First-principles data

Mn2Ir2Al (space group R-3m) was studied in DFT (r2SCAN), where its density equals 12.50 g/cm³, its energy above competing phases equals 48 meV/atom, its cohesive energy equals 5.48 eV/atom and its states at Fermi level equals 0.50 per eV per atom.
CuSiB6 (space group R-3m) was studied in r²SCAN+rVV10, where its density equals 3.67 g/cm³ and its cohesive energy equals 5.75 eV/atom.
Within r²SCAN+U, TiHCl2 (space group C2/m) is found to have a density of 2.08 g/cm³ and an energy above competing phases of 140 meV/atom.
Cs2CdSe2 (space group Ibam) was studied in r²SCAN+rVV10, where its density equals 4.71 g/cm³, its energy above competing phases equals -39 meV/atom and its cohesive energy equals 2.88 eV/atom.